Calculated properties

- rhodium telluride Rh3Te8 [R-3], I incorporated on the Te sublattice (I_Te) (4-fold site), site fraction 1/24: OFR2 DOS within ~0.4 eV of EF 0.325 states/eV per atom
- Nb5Si2P [Fmmm]: AM05 DOS within ~0.4 eV of EF 0.525 states/eV per atom
- Ta-W compound Ta13W3 [Amm2], neutral Ta vacancy (V_Ta) (site 2 of 7), 32-atom host supercell: HSE DOS within ~0.4 eV of EF 0.882 states/eV per atom
- Ba-Zn-Ga compound BaZn3Ga4 [P4/mmm], Cd incorporated on the Ga sublattice (Cd_Ga), site fraction 1/16: DFT-LDA DOS within ~0.4 eV of EF 0.398 states/eV per atom
- Cr3Si-type NiV3: GGA-PBEsol DOS within ~0.4 eV of EF 1.345 states/eV per atom
- yttrium palladium zinc silicide Y3PdZn3Si2 [P31m], neutral Pd interstitial (Pd_i), 27-atom host supercell: HSE DOS within ~0.4 eV of EF 0.329 states/eV per atom
- GaY4TeSe2 [P2/m], neutral Ga antisite on the Te site (Ga_Te), 32-atom host supercell: r²SCAN DOS within ~0.4 eV of EF 0.342 states/eV per atom
- Ni2MgAsO6 [R3], Pd incorporated on the Ni sublattice (Pd_Ni) (site 2 of 2), site fraction 1/8: r²SCAN DOS within ~0.4 eV of EF 0.168 states/eV per atom, spin polarization near EF 97.55 %, total spin moment per cell 12 μ_B, maximum spin magnetic moment on a single atom 1.574 μ_B
- Ni-In compound Ni2In3 [P-3m1], Sc incorporated on the Ni sublattice (Sc_Ni), with 16.7% scandium: HSE DOS within ~0.4 eV of EF 0.310 states/eV per atom
- Ti-Au-Al compound TiAuAl [I4mm], In incorporated on the Al sublattice (In_Al), site fraction 1/9: SCAN DOS within ~0.4 eV of EF 0.574 states/eV per atom
- Ti6CO2 [Pnnm]: r2SCAN+D3(BJ)-ATM DOS within ~0.4 eV of EF 0.681 states/eV per atom
- MgLa3O [Pm-3m]: HSE12 DOS within ~0.4 eV of EF 0.647 states/eV per atom
- Nb8AsP7 [Amm2], Pb substituting for P (site 4 of 5), 1 in 14: r2SCAN+rVV10 DOS within ~0.4 eV of EF 0.353 states/eV per atom
- Ca2Au10AlGa [P-4m2]: r²SCAN DOS within ~0.4 eV of EF 0.321 states/eV per atom, E_mix (ref. CaAu5Ga and CaAu5Al, both I-4m2) -0.865 meV atom⁻¹
- Mg-In-Sn compound Mg2In9Sn [P4/mmm], Cu incorporated on the Mg sublattice (Cu_Mg), site fraction 1/4: DFT-LDA DOS within ~0.4 eV of EF 0.429 states/eV per atom
- Sn2GeSi4C3 [Cm]: HSE12 DOS within ~0.4 eV of EF 0.116 states/eV per atom
- La-Sc-Pt compound LaScPt2 [P4/mmm]: GGA-PBEsol DOS within ~0.4 eV of EF 0.788 states/eV per atom
- Mg14CuBi [P-6m2], Al substituting for Mg (next to 12 Mg), 2.38% Al: HSE DOS within ~0.4 eV of EF 0.325 states/eV per atom
- Pd2CaPAs [I4mm], Bi incorporated on the As sublattice (Bi_As), site fraction 1/9: HSE DOS within ~0.4 eV of EF 0.310 states/eV per atom
- ordered Hf0.25Ti0.75N [C2/m], Zr incorporated on the Ti sublattice (Zr_Ti) (site 2 of 3), site fraction 1/18: HSE12 DOS within ~0.4 eV of EF 0.303 states/eV per atom
- Y-Ag-Al compound YAgAl [P31m]: GGA-PBEsol DOS within ~0.4 eV of EF 0.592 states/eV per atom
- Sc10In3Sb3 [P-62m], Hf substituting for Sc (next to 3 In, 3 Sb and 2 Sc), 1 in 20: HISS DOS within ~0.4 eV of EF 0.480 states/eV per atom
- Ca-Mg-Cu compound CaMg2Cu2 [C2/m], neutral B in an interstitial position (B_i), 45-atom host supercell: vdW-DF3-opt2 DOS within ~0.4 eV of EF 0.467 states/eV per atom
- MoTaSe3Te [Pmm2]: rVV10 (remark: doubtful: the cell's symmetry or starting geometry may have kept it from a lower structure) DOS within ~0.4 eV of EF 0.651 states/eV per atom